Simulation summary

When CdILiSe (R3m, No. 160) (at the lattice parameters of LiHgSeI) is calculated with evGW0@r²SCAN, the calculated band gap is 2.79 eV.
When AuZr (Pmma, No. 51) is calculated with GGA-PBEsol, the calculated band gap is 0.00 eV.
When LaSn (P21/m) is calculated with HSE, the calculated band gap is 0.00 eV.
When AlN₄Sc₃ (I4/mmm, No. 139) (at a pressure of 2.5 GPa) is calculated with HSE12s, the calculated band gap is 1.56 eV.